First-principles data

Task: estimate the SevenNet-0 (machine-learned potential) result for Sc$_{6}$Ru$_{5}$Ag [Immm].
Answer: frequency of the lowest Γ-point optical mode (negative values denote imaginary frequencies) 61.00 cm-1

Q: What does r2SCAN give for a neutral tungsten monovacancy in W$_{4}$MoO$_{12}$ [I4/mmm] (34-atom supercell)?
A: The average outward movement of the atoms coordinating the defect site is 0.011 Å and the largest host-atom relaxation distance is 3.141 Å.

Q: What does PBEsol give for Sc$_{6}$As$_{2}$S(010) [C2/m] (7.4 Å thick)?
A: The WF is 3.33 eV.

Q: What does PBEsol+SOC give for substitutional arsenic on the oxygen site (site 1 of 4) in La$_{2}$TaNbO$_{8}$ [C2] (1-in-16 replacement)?
A: The total magnetization of the cell is 0.995 μB, the largest local magnetic moment (spin contribution) is 0.329 μB and the maximum on-site orbital magnetic moment (absolute value) is 0.026 μB.